Simulation summary

Within HSE06, a Cu-site vacancy in Cu2CdGeTe2Se2 (#5) is found to have an acceptor ionization energy (1−/0) of 0.04 eV and a charge-state transition level (1−/0) under the CBM of 0.75 eV.
Interstitial Bi in Bi2O3 (P21/c) was studied in r2SCAN with HSE06 band edges (remark: further charges may be stable), where its charge-state transition level (3+/5+) referenced to the VBM equals 0.55 eV, its charge-state transition level (3+/5+) under the CBM equals 2.79 eV, its charge-state transition level (1+/3+) referenced to the VBM equals 1.74 eV and its charge-state transition level (1+/3+) under the CBM equals 1.60 eV.
A Mg substitutional on Y in YSnF7 (yttrium tin fluoride) (#14) was studied in r2SCAN with HSE06 band edges (remark: further charges may be stable), where its acceptor ionization energy (1−/0) equals 3.40 eV and its charge-state transition level (1−/0) under the CBM equals 4.27 eV.
Within HSE06, an Al substitutional on Zn in cubic ZnSe is found to have a charge-state transition level (0/1+) referenced to the VBM of 2.40 eV and a donor ionization energy (0/1+) of 0.02 eV. In experiments on ZnSe (F-43m), the defect level below the conduction band is 25.6 meV, or 0.0256 eV (for Al, donor) and the defect level below the conduction band is 26.3 meV, or 0.0263 eV (for Al, shallow donor).
Within r2SCAN with HSE06 band edges, an Al substitutional on Si in 4H-SiC (site 2b at 1/3 2/3 0.25) (remark: further charges may be stable) is found to have an acceptor ionization energy (1−/0) of 0.24 eV and a charge-state transition level (1−/0) under the CBM of 2.90 eV. In experiments on SiC (4H, P63mc), the defect level above the valence band is 201.3 meV (for Al, acceptor, cubic Si site, relies on gap of 3287 meV) and the defect level above the valence band is 183 meV (for Al, acceptor).
Within DD-RSH-CAM, a F substitutional on O in Sb2(SO4)3 (#14) (site 4e at 0.09 0.55 0.24) is found to have a charge-state transition level (1−/1+) referenced to the VBM of 4.14 eV and a charge-state transition level (1−/1+) under the CBM of 3.09 eV.
Within r2SCAN with HSE06 band edges, a Ni substitutional on Ge in K2NiF4-type Ca2GeO4 (#139) (remark: further charges may be stable) is found to have an acceptor ionization energy (1−/0) of 1.91 eV, a charge-state transition level (1−/0) under the CBM of 3.18 eV, a charge-state transition level (2−/1−) referenced to the VBM of 2.62 eV and a charge-state transition level (2−/1−) under the CBM of 2.46 eV.
Within HSE06, a vanadium substitutional on Li in Cs3LiTi7O16 (cesium lithium titanium oxide) (#1) (remark: further charges may be stable) is found to have a charge-state transition level (3+/4+) referenced to the VBM of 1.63 eV, a charge-state transition level (3+/4+) under the CBM of 2.93 eV, a charge-state transition level (2+/3+) referenced to the VBM of 2.27 eV, a charge-state transition level (2+/3+) under the CBM of 2.28 eV, a charge-state transition level (1+/2+) referenced to the VBM of 3.94 eV and a charge-state transition level (1+/2+) under the CBM of 0.62 eV.
An Al substitutional on Mg in MgGa2GeN4 (#121) was studied in HSE06, where its charge-state transition level (0/1+) referenced to the VBM equals 3.39 eV and its donor ionization energy (0/1+) equals 0.03 eV.
A F substitutional on Te in AgCuAl2Te4 (silver copper aluminum telluride) (#82) was studied in HSE06, where its charge-state transition level (1−/1+) referenced to the VBM equals 1.25 eV, its charge-state transition level (1−/1+) under the CBM equals 0.87 eV, its charge-state transition level (2−/1−) referenced to the VBM equals 1.99 eV and its charge-state transition level (2−/1−) under the CBM equals 0.13 eV.
Within DD-RSH-CAM, a Ba-on-Mg antisite in Ba3MgNb2O9 (barium magnesium niobium oxide) (#164) is found to have a charge-state transition level (0/2+) referenced to the VBM of 2.19 eV and a charge-state transition level (0/2+) under the CBM of 3.18 eV.
A Te-site vacancy in CuGa2AsTe2 (#119) was studied in DD-RSH-CAM (remark: further charges may be stable), where its charge-state transition level (2−/0) referenced to the VBM equals 0.74 eV and its charge-state transition level (2−/0) under the CBM equals 0.43 eV.